First-principles data

amorphous SiO2 with 4.1 OH per nm², reaction Ru(tmm)(CO)3 → Ru(tmm)(CO)2* + CO (Ru(tmm)(CO)3 = tricarbonyl(trimethylenemethane)ruthenium) at a full inhibitor layer of (dimethylamino)trimethylsilane (bound by SiMe3(NMe2) + H* → SiC3H9* + C2H7N; 2.8 per nm²), 1.45 nm² cell
functional: rev-vdW-DF2//r²SCAN+rVV10
remark: not checked against measurements; from a constrained structure, not a true saddle; one patch of a glass that a learned potential made; the slab has a lower form
transition-state energy (relative to the separated reactants): 3.12 eV
activation barrier (from the adsorbed state): 3.58 eV
shift of the transition-state energy by the inhibitor (inhibited less uninhibited surface, each at its best site): 2.03 eV

tantalum (Im-3m, cubic), interstitial F, in equilibrium with HF and H2 at 1 bar each, compound phases excluded
functional: RPBE on rescaled r²SCAN geometries
remark: not checked against measurements
log10 of the solubility in F atoms per host atom (100 °C): -26.2
log10 of the solubility in F atoms per host atom (400 °C): -16.2
log10 of the solubility in F atoms per host atom (800 °C): -11.5